We ran vdW-DF3-opt1 on Ti2FeIr2CuAl2 (P-4m2) and found that its D(E) averaged from about 0.4 eV below to about 0.4 eV above E$_{F}$ is 0.564 states/eV per atom.

When ZrMnFeP2 (I-4m2) is calculated with TM, the D(E) averaged from about 0.4 eV below to about 0.4 eV above E$_{F}$ is 0.601 states/eV per atom.

When Ti substituting for Zr (7-fold site) in Zr$_{5}$Sn$_{4}$ (P6$_{3}$/mcm, No. 193) (1 out of 20) is calculated with DFT-PBEsol, the D(E) averaged from about 0.4 eV below to about 0.4 eV above E$_{F}$ is 0.604 states/eV per atom.

We ran MVS on Ta substituting for Ti (next to 6 Al and 8 Ti) in Ti$_{3}$Al$_{2}$ (R-3m, No. 166) (1 out of 21) and found that its D(E) averaged from about 0.4 eV below to about 0.4 eV above E$_{F}$ is 0.584 states/eV per atom, its spin polarization P close to the Fermi level is -9.83 %, its net spin magnetisation per cell is 9.518 μ_B and its largest on-site spin moment is 0.726 μ_B.

When Ru substituting for Fe in FePt$_{2}$Cu (Pmmm, No. 47) (1 out of 8) is calculated with DFT-r2SCAN, the D(E) averaged from about 0.4 eV below to about 0.4 eV above E$_{F}$ is 0.550 states/eV per atom, the spin polarization P close to the Fermi level is -2.01 %, the net spin magnetisation per cell is 1.692 μ_B and the largest on-site spin moment is 3.522 μ_B.

When Nb substituting for Mo in TiMoSi$_{3}$C$_{5}$ (P3m1, No. 156) (1 out of 4) is calculated with DFT-PBEsol (remark: doubtful: the average over energy may be far from the value at the Fermi level itself, and can even change the other way), the D(E) averaged from about 0.4 eV below to about 0.4 eV above E$_{F}$ is 0.298 states/eV per atom.

We ran r2SCAN+SOC on a neutral Au-on-Cu antisite defect (next to 12 Cu) in AuCu$_{7}$ (Fm-3m, No. 225) (supercell size: 32 atoms) (remark: doubtful) and found that its D(E) averaged from about 0.4 eV below to about 0.4 eV above E$_{F}$ is 0.296 states/eV per atom.

We ran DFT-r2SCAN on Rh$_{2}$PtAl$_{4}$ (C2/m, No. 12) and found that its D(E) averaged from about 0.4 eV below to about 0.4 eV above E$_{F}$ is 0.268 states/eV per atom.

When Na substituting for Ba in BaCu3O4 (Cmmm) (1 in 4) is calculated with DFT-PBEsol, the D(E) averaged from about 0.4 eV below to about 0.4 eV above E$_{F}$ is 0.334 states/eV per atom, the spin polarization P close to the Fermi level is 6.70 %, the net spin magnetisation per cell is 1.538 μ_B and the largest on-site spin moment is 0.231 μ_B.

When Ag substituting for Zr in ZrNi$_{2}$Si$_{2}$ (I4/mmm, No. 139) (1 out of 5) is calculated with DFT (LDA), the D(E) averaged from about 0.4 eV below to about 0.4 eV above E$_{F}$ is 0.548 states/eV per atom.

We ran DFT-HSE06 on Au$_{4}$InSn$_{2}$ (Pbam, No. 55) (remark: doubtful) and found that its D(E) averaged from about 0.4 eV below to about 0.4 eV above E$_{F}$ is 0.268 states/eV per atom.

When MgLa$_{2}$Au$_{3}$Ga$_{4}$ (P-4m2, No. 115) is calculated with DFT-r2SCAN, the D(E) averaged from about 0.4 eV below to about 0.4 eV above E$_{F}$ is 0.472 states/eV per atom.

We ran optB88-vdW on Na substituting for Ca in CaCd2 (P63/mmc) (1 in 12) and found that its D(E) averaged from about 0.4 eV below to about 0.4 eV above E$_{F}$ is 0.472 states/eV per atom.

We ran AM05 on Ge substituting for Al in MgSc$_{2}$Ru$_{4}$Al (P4/mmm, No. 123) (1 out of 4) and found that its D(E) averaged from about 0.4 eV below to about 0.4 eV above E$_{F}$ is 1.003 states/eV per atom.

When MnPt$_{5}$ (C2/m, No. 12) is calculated with DFT-PBEsol (remark: not the ground state), the D(E) averaged from about 0.4 eV below to about 0.4 eV above E$_{F}$ is 1.109 states/eV per atom, the spin polarization P close to the Fermi level is 24.33 %, the Voigt–Reuss–Hill shear modulus is 82.59 GPa, the isotropic Young's modulus in the Voigt–Reuss–Hill (VRH) scheme is 223.5 GPa, the largest on-site spin moment is 3.718 μ_B and the ν (Hill average) is 0.353.

We ran DFT-r2SCAN on a neutral Cr-on-Ni antisite defect in NiCr$_{2}$Te$_{4}$ (I4$_{1}$/amd, No. 141) (supercell size: 28 atoms) (remark: doubtful) and found that its D(E) averaged from about 0.4 eV below to about 0.4 eV above E$_{F}$ is 0.522 states/eV per atom, its spin polarization P close to the Fermi level is 42.04 %, its net spin magnetisation per cell is 24.71 μ_B and its largest on-site spin moment is 3.693 μ_B.

We ran rVV10 on neutral H_i in orthorhombic ReMo3S4Se4 (Pmm2) (simulation box of 24 atoms) and found that its D(E) averaged from about 0.4 eV below to about 0.4 eV above E$_{F}$ is 0.455 states/eV per atom.

When V$_{3}$Mo$_{3}$B$_{4}$ (C2, No. 5) is calculated with DFT-PBEsol, the D(E) averaged from about 0.4 eV below to about 0.4 eV above E$_{F}$ is 0.459 states/eV per atom.

When MnCoFe$_{6}$Pd$_{2}$Ni$_{2}$ (Pm, No. 6) is calculated with DFT-PBEsol (remark: doubtful), the D(E) averaged from about 0.4 eV below to about 0.4 eV above E$_{F}$ is 0.986 states/eV per atom, the spin polarization P close to the Fermi level is -21.64 % and the largest on-site spin moment is 2.675 μ_B.

We ran rVV10 on 1T-silicon ditelluride and found that its D(E) averaged from about 0.4 eV below to about 0.4 eV above E$_{F}$ is 0.526 states/eV per atom.

When WMoRu$_{4}$Ir$_{2}$ (Amm2, No. 38) is calculated with r2SCAN+SOC, the D(E) averaged from about 0.4 eV below to about 0.4 eV above E$_{F}$ is 0.674 states/eV per atom.

We ran HSEsol on Li substituting for Mg in Mg$_{2}$Pd$_{3}$Sn$_{3}$ (P6$_{3}$/mcm, No. 193) (1 out of 8) and found that its D(E) averaged from about 0.4 eV below to about 0.4 eV above E$_{F}$ is 0.274 states/eV per atom.

We ran DFT-r2SCAN on Fe substituting for Mo in WMoRuNi (Pmm2, No. 25) (1 out of 8) and found that its D(E) averaged from about 0.4 eV below to about 0.4 eV above E$_{F}$ is 0.923 states/eV per atom.

When Pd$_{4}$Cu$_{3}$As (I4/mmm, No. 139) is calculated with DFT-HSE06, the D(E) averaged from about 0.4 eV below to about 0.4 eV above E$_{F}$ is 0.295 states/eV per atom.

We ran DFT-r2SCAN on Li$_{2}$CuRhO$_{4}$ (P2/m, No. 10) and found that its D(E) averaged from about 0.4 eV below to about 0.4 eV above E$_{F}$ is 0.342 states/eV per atom, its spin polarization P close to the Fermi level is -9.10 % and its largest on-site spin moment is 0.435 μ_B.

When a neutral Cu-on-Ga antisite defect in LaCu$_{3}$Ga$_{4}$ (P4/mmm, No. 123) (supercell size: 32 atoms) is calculated with DFT-HSE06, the D(E) averaged from about 0.4 eV below to about 0.4 eV above E$_{F}$ is 0.372 states/eV per atom.

When Rb$_{2}$NaMgF$_{6}$ (I4/mmm, No. 139) is calculated with DFT-r2SCAN, the D(E) averaged from about 0.4 eV below to about 0.4 eV above E$_{F}$ is 1.417 states/eV per atom.

When MnCoNi$_{6}$ (C2/m, No. 12) is calculated with DFT-r2SCAN, the D(E) averaged from about 0.4 eV below to about 0.4 eV above E$_{F}$ is 0.842 states/eV per atom, the spin polarization P close to the Fermi level is -63.53 % and the largest on-site spin moment is 3.607 μ_B.

When Mg$_{2}$NiAg (Fm-3m, No. 225) is calculated with LDA (VWN), the D(E) averaged from about 0.4 eV below to about 0.4 eV above E$_{F}$ is 0.422 states/eV per atom.

We ran BEEF-vdW on Sb substituting for Ge in PdGeSe$_{4}$ (P-1, No. 2) (1 out of 6) and found that its D(E) averaged from about 0.4 eV below to about 0.4 eV above E$_{F}$ is 0.380 states/eV per atom.

When a neutral Nb-on-Mo antisite defect in Nb$_{2}$MoSi$_{2}$ (P4/mbm, No. 127) (supercell size: 30 atoms) is calculated with DFT-PBEsol, the D(E) averaged from about 0.4 eV below to about 0.4 eV above E$_{F}$ is 0.620 states/eV per atom.

We ran TM on As substituting for N (site 2 of 2) in Hf$_{8}$Al$_{2}$C$_{3}$N$_{3}$ (P-3m1, No. 164) (1 out of 9) and found that its D(E) averaged from about 0.4 eV below to about 0.4 eV above E$_{F}$ is 0.276 states/eV per atom.